When In3GaP3Sb (space group R3m) (+3% uniaxial strain along [1-100], other dimensions held) is calculated with r²SCAN (remark: without LO-TO splitting), the highest-frequency Γ mode without LO–TO splitting is 343 cm⁻¹.

We ran r²SCAN on Ga$_{5}$N$_{2}$P$_{3}$ (space group Imm2, No. 44) (remark: without LO-TO splitting) and found that its highest-frequency Γ mode without LO–TO splitting is 582 cm⁻¹.

When CaMn$_{2}$P$_{2}$ (space group P2$_{1}$/m, No. 11) is calculated with r²SCAN (remark: doubtful; without LO-TO splitting), the highest-frequency Γ mode without LO–TO splitting is 328 cm⁻¹.

We ran HSE on Rh4AgLi (space group Pmmm) (+3.6% shear strain between [010] and [001]) (remark: without LO-TO splitting) and found that its highest-frequency Γ mode without LO–TO splitting is 545 cm⁻¹.

When Ag$_{4}$O$_{3}$ (space group I4$_{1}$/amd, No. 141) is calculated with MACE-MPA-0 (machine-learned potential) (remark: without LO-TO splitting), the highest-frequency Γ mode without LO–TO splitting is 483 cm⁻¹.

When La$_{2}$SrSnO$_{6}$ (space group R$\bar{3}$, No. 148) is calculated with r²SCAN (remark: without LO-TO splitting), the highest-frequency Γ mode without LO–TO splitting is 625 cm⁻¹.

We ran HSE on Ca$_{2}$HgNP (space group P4/mmm, No. 123) (remark: without LO-TO splitting) and found that its highest-frequency Γ mode without LO–TO splitting is 587 cm⁻¹.

We ran LDA on chalcopyrite CuTlTe$_{2}$ (remark: without LO-TO splitting) and found that its highest-frequency Γ mode without LO–TO splitting is 193 cm⁻¹.

We ran GGA-PBEsol on ZrMn$_{2}$ (space group I4/mmm, No. 139) (remark: without LO-TO splitting) and found that its highest-frequency Γ mode without LO–TO splitting is 323 cm⁻¹.

When RbPbTlBr$_{6}$ (space group P312, No. 149) is calculated with GGA-PBEsol (remark: without LO-TO splitting), the highest-frequency Γ mode without LO–TO splitting is 145 cm⁻¹.

When double perovskite Ba$_{2}$LuSbO$_{6}$ is calculated with GGA-PBEsol (remark: without LO-TO splitting), the highest-frequency Γ mode without LO–TO splitting is 746 cm⁻¹.

When KLiZrF6 (space group P312) is calculated with HSE (remark: without LO-TO splitting), the highest-frequency Γ mode without LO–TO splitting is 581 cm⁻¹.